First-principles data

DFT (PBE) run on Na2HgO2 [I4/mmm], (110) surface, 4.9 Å film finished: mean distance to the nearest neighbour = 2.140 Å, distance between the film's outermost nuclei = 2.606 Å, shortest distance between two atoms = 2.011 Å
DFT (PBE) run on GaAl2Sb3 [P3m1], (11-20) surface, 4.4 Å film finished: mean distance to the nearest neighbour = 2.644 Å, distance between the film's outermost nuclei = 2.791 Å, shortest distance between two atoms = 2.642 Å
rev-vdW-DF2 run on SnPtSe4 [#12], 2D sheet, 1-layer slab finished: mean distance to the nearest neighbour = 2.566 Å, height between the outermost atoms = 3.041 Å, lattice constant a = 3.783 Å, lattice constant b = 6.540 Å
DFT (PBEsol) run on HfGeO4 [#119], (100) slab, 3.8 Å thick finished: mean distance to the nearest neighbour = 1.864 Å, distance between the film's outermost nuclei = 3.053 Å, shortest distance between two atoms = 1.804 Å
r2SCAN meta-GGA run on LuScAlN3 [#44], (010) slab, 6.8 Å thick finished: mean distance to the nearest neighbour = 2.154 Å, distance between the film's outermost nuclei = 4.577 Å, shortest distance between two atoms = 2.056 Å
DFT (PBEsol) run on ScN, (110) film, about 10 Å thick, with Zr for the outermost Sc finished: mean distance to the nearest neighbour = 2.151 Å, height between the outermost atoms = 7.761 Å, distance from a replaced site to the nearest atom of the rest of the film = 2.111 Å
DFT-LDA run on ordered Ta0.5Nb0.5C [#166], (11-20) slab, 7.8 Å thick finished: mean distance to the nearest neighbour = 2.123 Å, distance between the film's outermost nuclei = 6.237 Å, shortest distance between two atoms = 2.057 Å
DFT (PBEsol) run on In2AlNSb2 [#119], (100) slab, 6.2 Å thick finished: mean distance to the nearest neighbour = 2.418 Å, distance between the film's outermost nuclei = 5.170 Å, shortest distance between two atoms = 2.116 Å
DFT (PBE) run on NbTiGe2 [#65], (010) slab, 9.5 Å thick finished: mean distance to the nearest neighbour = 2.633 Å, distance between the film's outermost nuclei = 7.159 Å, shortest distance between two atoms = 2.616 Å
DFT (PBE) run on ilmenite-type NaNbO3, (10-11) slab, 4.5 Å thick finished: mean distance to the nearest neighbour = 1.939 Å, distance between the film's outermost nuclei = 3.892 Å, shortest distance between two atoms = 1.777 Å
DFT (PBEsol) run on ZrVC2 [#123], (110) slab, 8.9 Å thick finished: mean distance to the nearest neighbour = 2.110 Å, distance between the film's outermost nuclei = 6.725 Å, shortest distance between two atoms = 1.928 Å
DFT (PBEsol) run on TiGeSi [Fdd2], (010) surface, 4.3 Å film finished: mean distance to the nearest neighbour = 2.476 Å, distance between the film's outermost nuclei = 2.664 Å, shortest distance between two atoms = 2.459 Å